We ran PW91 on a two-dimensional structure of plumbic oxide and found that its ionization energy is 8.17 eV.